PBEsol gives YbPd2Ge2 (ytterbium palladium germanide) in I4/mmm a ratio of the highest to the lowest resistivity by direction of 1.43, a phonon-limited resistivity at 300 K along the best direction of 24.08 μΩ cm, a resistivity at 300 K of a square wire 8 nm wide of 34.6 μΩ cm, a Drude lifetime of the electrons at 300 K of 7.5 fs, a plasma energy in PBEsol of 4.66 eV and a phonon-limited resistivity at 77 K by Ziman's formula of 6.34 μΩ cm. PBEsol gives NbS (niobium sulfide) in P-6m2 a ratio of the highest to the lowest resistivity by direction of 1.79, a phonon-limited resistivity at 300 K along the best direction of 11.29 μΩ cm and a resistivity at 300 K of a square wire 8 nm wide of 16.9 μΩ cm. PBEsol predicts that NiAs-type PtBi has a ratio of the highest to the lowest resistivity by direction of 1.51, a phonon-limited resistivity at 300 K along the best direction of 9.81 μΩ cm and a resistivity at 300 K of a square wire 8 nm wide of 21.0 μΩ cm. PBEsol predicts that the La-Zn compound LaZn5 in P6/mmm has a ratio of the highest to the lowest resistivity by direction of 1.66, a phonon-limited resistivity at 300 K along the best direction of 22.22 μΩ cm and a resistivity at 300 K of a square wire 8 nm wide of 33.0 μΩ cm. PBEsol gives antiperovskite Y3SnC a ratio of the highest to the lowest resistivity by direction of 1.00, a phonon-limited resistivity at 300 K along the best direction of 28.51 μΩ cm, a resistivity at 300 K of a square wire 8 nm wide of 61.9 μΩ cm, a Drude lifetime of the electrons at 300 K of 17.7 fs, a plasma energy in PBEsol of 3.12 eV and a phonon-limited resistivity at 77 K by Ziman's formula of 4.16 μΩ cm. PBEsol predicts that C11b Zr2Pd has a ratio of the highest to the lowest resistivity by direction of 1.09, a phonon-limited resistivity at 300 K along the best direction of 19.89 μΩ cm and a resistivity at 300 K of a square wire 8 nm wide of 36.7 μΩ cm. PBEsol predicts that V2GeC MAX phase has a ratio of the highest to the lowest resistivity by direction of 1.39, a phonon-limited resistivity at 300 K along the best direction of 20.68 μΩ cm and a resistivity at 300 K of a square wire 8 nm wide of 31.7 μΩ cm. PBEsol gives YbRu2P2 (ytterbium ruthenium phosphide) in I4/mmm a ratio of the highest to the lowest resistivity by direction of 1.99, a phonon-limited resistivity at 300 K along the best direction of 7.05 μΩ cm, a resistivity at 300 K of a square wire 8 nm wide of 17.2 μΩ cm, a Drude lifetime of the electrons at 300 K of 30.5 fs, a plasma energy in PBEsol of 3.90 eV and a phonon-limited resistivity at 77 K by Ziman's formula of 1.30 μΩ cm.